formula, system, functional, density of electronic states g(E) within roughly 0.4 eV on either side of the Fermi level [states/eV per atom]
D022 Pd3Nb, "Li on the Pd site (Li_Pd) (site 1 of 2), 6.67% Li", PBEsol, 0.523